DFT results

Within HSE06 hybrid DFT, the Ga-O pair (Ga_{As}–O_{As}) in zinc-blende GaAs (F-43m) (charge 0, spin 1/2, about C1 symmetry, nucleus: As with 4 Ga at 2.46 to 2.52 Å, 3.77 Å from the atom with the most spin) is found to have a ⁷⁵As nuclear quadrupole coupling constant of 30.1 MHz, a quadrupole asymmetry parameter of 0.62, a local spin population from Voronoi analysis of 0.076 electrons, a s-orbital spin population in the atom's PAW sphere of 0.004 electrons, a net p-electron spin within the atom's projector augmented-wave sphere of 0.039 electrons and a d contribution to the site's PAW-sphere spin magnetisation of 0.001 electrons.